Computed values

r2SCAN meta-GGA predicts that Cs$_2$Al$_2$Sb$_2$O$_7$ (space group P$\bar{3}$m1) (600 K) has a phonon thermal conductivity of 1.4 W/m-K, a phonon thermal conductivity of the isotopically pure crystal of 1.4 W/m-K, a lattice thermal conductivity at a crystallite size of 100 nm of 1.2 W/m-K, a thermal diffusivity due to phonons of 0.72 mm²/s, a volumetric heat capacity at constant volume of 1.95 MJ/(m³ K) and an anharmonic phonon linewidth as a percentage of phonon frequency (weighted by heat capacity) of 5.7. r²SCAN+U gives SrCr$_2$(P$_2$O$_7$)$_2$ (space group P$\bar{1}$) (remark: without LO-TO splitting) a highest-frequency Γ mode without LO–TO splitting of 1242 cm-1. r²SCAN and r²SCAN+rVV10 gives HfZr2S6 (space group C2/m) a low-frequency dielectric constant of 28.5. r²SCAN+rVV10 gives Mn$_2$VS$_6$ (space group C2/m) a distance between the nearest manganese and sulfur atoms of 2.32 angstrom and a distance between the nearest vanadium and sulfur atoms of 2.37 angstrom. r²SCAN + spin-orbit coupling gives holes in the valence band of IrAsS$_4$ (space group C2/m) (remark: The undoped crystal's own electrons and holes change the coefficient by 10 μV/K or more up to 10¹⁹ per cm³ at 600 K and up to 10²⁰ at 900 K, and the second set's often at heavier doping and lower temperature too. Those values, of which some even have their sign reversed, hang on the gap, and on giving electrons and holes the same relaxation time. r2SCAN usually makes a gap too narrow. HSE06 gives these bands a gap of 0.91 eV) a S at carrier concentration 1e+18 cm⁻³ and T = 600 K of -88 uV/K, a S at carrier concentration 1e+19 cm⁻³ and T = 600 K of 381 uV/K, a S at carrier concentration 1e+20 cm⁻³ and T = 600 K of 348 uV/K and a S at carrier concentration 1e+21 cm⁻³ and T = 600 K of 162 uV/K. r²SCAN + spin-orbit coupling gives holes in the valence band of BiZn$_2$VO$_6$ (space group P$\bar{1}$) a S at carrier concentration 1e+18 cm⁻³ and T = 600 K of 794 uV/K, a S at carrier concentration 1e+19 cm⁻³ and T = 600 K of 596 uV/K, a S at carrier concentration 1e+20 cm⁻³ and T = 600 K of 398 uV/K and a S at carrier concentration 1e+21 cm⁻³ and T = 600 K of 204 uV/K. r2SCAN meta-GGA predicts that LaMoO4F (space group C2/m) has an average on-site harmonic force constant for lanthanum of 193 N/m, an average on-site harmonic force constant for molybdenum of 990 N/m, an average on-site harmonic force constant for oxygen of 250 N/m and an average on-site harmonic force constant for fluorine of 77 N/m. r2SCAN meta-GGA predicts that SrRu$_2$O$_6$ (space group P$\bar{3}$1m) (600 K) has a phonon thermal conductivity of 3.5 W/m-K, a phonon thermal conductivity of the isotopically pure crystal of 3.5 W/m-K, a lattice thermal conductivity at a crystallite size of 100 nm of 3.0 W/m-K, a thermal diffusivity due to phonons of 1.3 mm²/s, a volumetric heat capacity at constant volume of 2.79 MJ/(m³ K) and an anharmonic phonon linewidth as a percentage of phonon frequency (weighted by heat capacity) of 2.9.